Simulation summary

Al2SbAs in P-6m2, 1 + 1 superlattice by r2SCAN (remark: doubtful) -> c lattice constant 6.544 angstrom